DFT results

Q: What does hybrid DFT (HSE06) give for Y2Mg6S9 (space group P-31m, trigonal)?
A: The energy of formation is -1.8 eV per atom.

Task: estimate the r2SCAN+rVV10 result for KSc(C2O4)2·2H2O (space group P6222, hexagonal).
Answer: energy of formation -1.6 eV per atom

Q: What does r2SCAN+rVV10 give for germanium difluoride (GeF2) (space group P213, cubic)?
A: The energy of formation is -2.0 eV per atom.
In experiments on GeF2 (P212121), the formation enthalpy is -157.35 kcal/mol (298 K).

Q: What does DFT-PBE give for Y6Ir2Al (space group Immm, orthorhombic)?
A: The energy of formation is -0.6 eV per atom.